## TiC (titanium monocarbide) in Fm3̄m, vacancy-mediated cadmium diffusion, substitutional on the C site, paired with V_C
r2SCAN meta-GGA results
remark: this method missed its lab check
Ea for diffusion at constant cv: 3.07 eV

## Ni₂Al₃ in P3̄m1, vacancy-mediated lanthanum diffusion, substitutional on the Ni site, paired with V_Ni
PBEsol on r2SCAN geometries results
remark: the same calculation in r2SCAN missed its lab check; an upper bound
Ea for diffusion at constant cv: 1.96 eV

## ZrN in Fm-3m, In migration by the vacancy mechanism, on N's site, paired with a vacancy of N
RPBE on r2SCAN geometries results
remark: the same calculation in r2SCAN missed its lab check
Ea for diffusion at constant cv: 2.71 eV

## NbSi₂ (niobium disilicide) in P6₂22, vacancy-mediated iridium diffusion, substitutional on the Nb site, paired with V_Nb
optB86b-vdW on r2SCAN geometries results
remark: the same calculation in r2SCAN missed its lab check; an upper bound
Ea for diffusion at constant cv: 4.44 eV